We ran rev-vdW-DF2 on the band of the symmetric Ru-C stretch of CH bonded to two C and Ru (mixed with the skeletal bend at Ru bonded to seven C and O; one mode per cell) at the reacting site before the step O-Ru(C5H5)(CO)2* + H2O → O-Ru(OH)(CO)2* + CpH (earlier: RuCpEt(CO)2 binds at O-H and loses Et as C2H6) on α-cristobalite SiO2(101) with 4.9 single silanols per nm² (1.6 nm² cell) (remark: not checked against measurements; less sure, as it couples to atoms that were held) and found that its IR intensity per cell with the field normal to the surface is 2.6 km/mol. When the band of the umbrella of CH3 bonded to Si (one mode per cell) at the reacting site after the step SiH3CH3(g) → SiH2CH3* + H* (at an adatom and the nearest rest atom (bare Si and bare Si)) on clean Si(111)-2×2 with adatoms (1.5 nm² cell) is calculated with r2SCAN+rVV10 (remark: not checked against measurements; the product may have lower forms), the IR intensity per cell with the field normal to the surface is 1.8 km/mol. We ran r2SCAN+rVV10 on the band of the Ga-O stretch of O bonded to Ga and Si (mixed with the symmetric Si-O stretch of O bonded to Ga and Si; the lower in wavenumber of 2 such; one mode per cell) at the reacting site after the step O-H* + O-SiMe2(NMe2)* → (O)2SiMe2* + HNMe2 (earlier: SiMe2(NMe2)2 binds at O-H and loses NMe2 as HNMe2) on OH-terminated amorphous InGaZnO4 (6.9 OH nm⁻²) (simulation cell of 1.2 nm²) (remark: not checked against measurements; one small patch, and a learned potential made the glass; the product may have lower forms) and found that its IR intensity per cell with the field normal to the surface is 20 km/mol. We ran GGA-PBEsol on the band of the Mo-O stretch of O bonded to three Hf and Mo (mixed with the Mo-O stretch of OH bonded to Hf and Mo; Hf-O stretch of O bonded to three Hf and Mo; one mode per cell) at the reacting site after the step O-MoF5* + H2O → O-MoF4(OH)* + HF (earlier: MoF6 binds at O-H and loses F as HF) on hydroxylated monoclinic HfO2(-111), with 2.3 terminal OH and 2.3 bridging OH per nm² (1.3 nm² cell) (remark: not checked against measurements; other bonds also changed, which the equation doesn't show; the product may have lower forms) and found that its IR intensity per cell with the field normal to the surface is 60 km/mol. When the band of the bend of OH bonded to two Al and Ru (the higher in wavenumber of 2 such; one mode per cell) at the reacting site after the step Ru(chd)(CO)3 → Ru(chd)(CO)2* + CO (chd = 1,3-cyclohexadiene) on hydroxylated (0001) surface of α-Al2O3 at a bridging OH coverage of 15.3 nm⁻² (simulation cell of 1.4 nm²) is calculated with rev-vdW-DF2 (remark: not checked against measurements; the product may have lower forms), the IR intensity per cell with the field normal to the surface is 31 km/mol. We ran GGA-PBEsol on the band of the scissor of NH2 bonded to Si (4 modes per cell) at the reacting site before the step Ru(chd)(CO)3 → Ru(chd)(CO)2* + CO (chd = 1,3-cyclohexadiene) on β-Si3N4(0001) surface terminated with 6.0 NH2 and 6.0 NH per nm² (simulation cell of 1.5 nm²) (remark: not checked against measurements) and found that its IR intensity per cell with the field normal to the surface is 120 km/mol. We ran GGA-PBEsol on the band of the antisymmetric N-C stretch of CH3 bonded to N (mixed with the rock of CH3 bonded to N; the higher in wavenumber of 2 such; 4 modes per cell) at the reacting site after the step Hf(NMe2)4 → Hf(NMe2)3* + NMe2* on clean Ru(0001) (simulation cell of 1.0 nm²) (remark: not checked against measurements; the product may have lower forms) and found that its IR intensity per cell with the field normal to the surface is 6.4 km/mol. When the band of the antisymmetric deformation of CH3 bonded to N (3 modes per cell) at the reacting site after the step SiMe3(NMe2) → SiMe3* + NMe2* on Mo(110)-(2×1)-O with O in threefold hollows at half-monolayer coverage (simulation cell of 1.1 nm²) is calculated with rev-vdW-DF2 (remark: not checked against measurements; the product may have lower forms), the IR intensity per cell with the field normal to the surface is 3.2 km/mol. We ran r2SCAN+rVV10 on the band of the rock of BH2 bonded to Ge (one mode per cell) at the reacting site after the step BH3(g) → BH2* + H* (at two bonded surface atoms (bare Ge and bare Ge)) on H/Ge(110) (H-capped everywhere but the reacting site) (simulation cell of 1.4 nm²) (remark: not checked against measurements; the product may have lower forms) and found that its IR intensity per cell with the field normal to the surface is 0.0 km/mol.